DFT results

| Compound | Case | Theory | Remark | Result |
|---|---|---|---|---|
| adsorbed SiHCl2 on tetragonal MoSi2(112) (Si termination, 6.5 Br/nm² preadsorbed) | cell cross-section 1.24 nm^2 | RPBE//rev-vdW-DF2 | the same calculation in rev-vdW-DF2 missed its lab check on clean surfaces; the surface itself rearranges; the layer rearranges into a higher form than its reference, and a lower one may exist; the layer has a lower arrangement that the search missed | formation energy relative to HCl(g), SiH4(g) and H2(g) -0.02 eV |
| interstitial H near the interface of SiO2 on Si(110) | 1.3 Å into the amorphous SiO2 from interface 1, bonded to 2 Si at charge +1, bonded to 1 Si at charge -1, Fermi level at the VBM of Si, against H2 molecules | HISS | one site in one model; its depth differs with its charge; not checked against measurements | formation energy of the +1 charge state 0.26 eV |
| Ge substituting for Hf near the a-HfO2/a-SiO2 interface | 0.1 Å into the amorphous HfO2 from interface 2, at a site bonded to 7 O, Fermi level at the VBM of amorphous HfO2, against Ge and hcp Hf | HSE06 | one site in one model; a hybrid's energy for a metal is a doubtful reference; not checked against measurements | formation energy of the 0 charge state 6.45 eV; formation energy of the -1 charge state 10.06 eV |
| CH3CHI adsorbed on Rh(111) precovered with 6.0 Cl per nm² | 1.01 nm² cell | RPBE//rev-vdW-DF2 | the same calculation in rev-vdW-DF2 missed its lab check on clean surfaces | formation energy relative to CH4(g), HI(g) and H2(g) 2.51 eV |
| Ir(cod)Cp adsorbed on Ir(211) precovered with 5.5 H per nm² | 1.82 nm² cell, cod: 1,5-cyclooctadiene | rev-vdW-DF2 | this method missed its lab check on clean surfaces | formation energy (against Ir(cod)Cp(g)) -2.39 eV; ΔE_ads relative to the clean surface (positive = weaker adsorption) 1.60 eV |
| fluorine interstitial (F_i) in a-In-Ga-Zn-O with In:Ga:Zn = 1:4:1 | site where it relaxes to a fluoride ion in charge state -1, F coordinated to two Ga atoms at 1.84 and 2.19 Å, EF at the CBM, relative to ½F2 | HSE06 | a learned potential made the glass; not checked against measurements; one site in one model; includes a lasting rearrangement of the glass | energy required to form the defect in charge state -1 -3.26 eV |
| oxygen interstitial near the heterointerface of an amorphous Al2O3 film on amorphous SiO2 | 5.5 Å into the amorphous SiO2 from interface 1, bonded to 2 Si at charge +1, bonded to 2 Si at charge -2, Fermi level at the VBM of amorphous Al2O3, against O2 molecules | HSE06 | one site in one model; includes a wider rearrangement of the stack; the defect moves or rebonds away from this site; its depth differs with its charge; not checked against measurements | formation energy of the -1 charge state 3.24 eV |
| near-interfacial V_O in an amorphous La2O3/SiO2 bilayer, both layers amorphous | 4.9 Å into the amorphous La2O3 from interface 2, site bonded to 4 La, EF at the VBM of amorphous La2O3, vs. O2 molecules | r2SCAN | one site in one model; the defect moves or rebonds away from this site; a lower structure may be missing; not checked against measurements | formation energy of the +2 charge state -0.08 eV |
| an O vacancy holding one H in amorphous In-Al-Zn oxide (In:Al:Zn = 3:1:2) | mean over sites, Fermi level at the conduction band minimum, against ½O2 and ½H2 | HSE06 | a learned potential made the glass; not checked against measurements | energy required to form the defect in charge state +1 3.19 eV |
| F on O's site in amorphous In-Ga-Zn oxide (In:Ga:Zn = 1:1:2) | at an O site originally bonded to In at 2.04 Å, Zn at 2.07 Å, Zn at 2.10 Å, In at 2.17 Å, Fermi level at the conduction band minimum, against ½F2 and ½O2 | HSE06 (relaxed in HSE06) | a learned potential made the glass; not checked against measurements; one site in one model | energy required to form the defect in charge state +1 -1.18 eV |
| N substituting for O near the a-Al2O3/a-InGaZnO4 interface | 2.6 Å into the amorphous Al2O3 from interface 2, at a site bonded to 2 Al, Fermi level at the VBM of amorphous InGaZnO4, against N2 molecules and O2 molecules | r2SCAN | one site in one model; not checked against measurements | formation energy of the 0 charge state 5.23 eV; formation energy of the -1 charge state 7.06 eV |
| CH adsorbed on Si-terminated NbSi2(10-12) precovered with 3.9 Cl per nm² | cell cross-section 1.53 nm^2 | rev-vdW-DF2 | this method missed its lab check on clean surfaces | formation energy relative to CH4(g) and H2(g) 0.56 eV; ΔE_ads relative to the clean surface (positive = weaker adsorption) -0.18 eV |